DFT results

[a thermal average over PBEsol's bands (fitted to HSE06's, with spin-orbit coupling)] As4 Th3 in I-43d, cubic, carriers: electrons: electrons' conductivity mass = 0.32 mₑ